Calculated properties

| formula | symmetry | system | theory | result |
|---|---|---|---|---|
| (110)-oriented ordered Sn0.5Si0.5O2 surface | C2221, No. 20 | 15.3 Å thick layer | DFT-PBEsol | average nearest-neighbor distance 1.688 angstrom; z_max − z_min of the slab's atomic positions 13.22 angstrom; shortest interatomic distance d_min 1.601 angstrom |
| InGaSe2 | P63mc | sheet, 4 layers | PBE+D3(BJ) | average nearest-neighbor distance 2.570 angstrom; thickness d from the bottommost to the topmost atom 29.69 angstrom; mean interlayer distance 8.188 angstrom |